According to r²SCAN, a substitutional platinum impurity at the silicon site in 4H-SiC (space group P63mc) (Si_h site, net magnetic moment 3 μB when the charge is -1 and 2 μB when it is -2) (remark: such barriers missed their lab check, and real ones can be far lower) has a classical activation energy for electron capture at charge -1, from the CC diagram of 0.00 eV and an E_b (Marcus), electron capture, q = -1 of 0.00 eV. At the optB88-vdW//rev-vdW-DF2 level, the surface reaction Al(CH3CH(CH2)CH3)F2(ads) → Al(CH3CH(CH2)CH3)F(ads) + F(ads) on aluminum-terminated Al3Ti(110) (remark: this method puts whole depositions too far uphill) shows a reaction energy with each species adsorbed separately of 0.49 eV. According to scalar-relativistic r2SCAN, the Se–Bi pair (neutral atoms, isolated) (for the lowest-energy unrestricted determinant found) has a spin-squared expectation value ⟨S²⟩ at 0.8 Å of 0.78, a spin-squared expectation value ⟨S²⟩ at 0.9 Å of 0.77, a spin-squared expectation value ⟨S²⟩ at 1 Å of 0.76, a spin-squared expectation value ⟨S²⟩ at 1.1 Å of 0.76, a spin-squared expectation value ⟨S²⟩ at 1.2 Å of 0.76 and a spin-squared expectation value ⟨S²⟩ at 1.3 Å of 0.76. At the HSE06 ΔSCF on r2SCAN+rVV10 geometries level, a surface O atom (bonded to Si, and to Hf of the adsorbate; 0.3 Å below the adsorbate-free surface's top heavy atom) beside the adsorbed product of the step O-Hf(C5H5)2Cl* + H2O → O-Hf(C5H5)2(OH)* + HCl (earlier: HfCp2Cl2 binds at O-H and loses Cl as HCl) on α-cristobalite SiO2(101) with 4.9 Q³ silanols/nm² (adsorbed at an areal density of 0.61/nm²) (remark: its lab check passed, but had no case like this; the product may have lower forms) shows an O 1s core-electron binding energy (CEBE) from the adsorbate-free substrate's vacuum level on a scale anchored to one measured line of 536.39 eV and an O 1s BE shift from the substrate signal of -1.56 eV.